Calculated properties

| formula | symmetry | functional | remark | energy of mixing from V5Se4 and V5S4 in the I4/m structure [meV/atom] |
|---|---|---|---|---|
| V5SeS3 | Cm | HSE06 | doubtful: it includes the strain energy of another functional's geometry | 3.932 |